Al [Fm-3m], randomly placed Sb atoms on Al sites, 2.9 per 100 lattice sites; r2SCAN on PBEsol geometries; rough share of the projected density of states at the Fermi level (on Al): 94 %; rough share of the projected density of states at the Fermi level (on Sb): 6 %
Hf2Si (dihafnium silicide) [I4/mcm], antisite disorder, S_LRO = 0.74, versus 1 for the ordered crystal and 0 for random site occupancy; r2SCAN on PBEsol geometries; rough share of the projected density of states at the Fermi level (on Hf): 96 %; rough share of the projected density of states at the Fermi level (on Si): 4 %
Ta (tantalum) [Im-3m], randomly placed Zr atoms on Ta sites, concentration of 3.0 per 100 host sites; r2SCAN on PBEsol geometries; rough share of the projected density of states at the Fermi level (on Ta): 98 %; rough share of the projected density of states at the Fermi level (on Zr): 2 %
Cu (copper) [Fm-3m], randomly placed Br atoms on Cu sites, concentration of 2.9 per 100 host sites; r2SCAN on PBEsol geometries; rough share of the projected density of states at the Fermi level (on Cu): 98 %; rough share of the projected density of states at the Fermi level (on Br): 2 %